Computed values

With HSE06-D3(BJ)//r2SCAN+rVV10 with a ωB97M-V cluster correction, we obtain for the reaction Ga-O-H* + Ti(OMe)4 → Ga-O-Ti(OMe)3* + MeOH (next cycle's ligand exchange; following O-H* + GaMe3 → O-GaMe2* + CH4 and then O-GaMe2* + H2O → O-GaMe(OH)* + CH4 and then O-GaMe(OH)* + H2O → O-Ga(OH)2* + CH4; the grafted Ga is bonded to one O and one OH of the surface) on α-cristobalite SiO<sub>2</sub>(101) slab with 4.9 single Si–OH groups per square nanometer of surface (1.63 nm² cell) (remark: not checked against measurements; includes a rearrangement of the surface; other bonds change too; the reference surface relaxed to a lower form; the starting fragment isn't quite the equation's) a binding energy of the reactant to the surface (negative if bound) of -1.65 eV.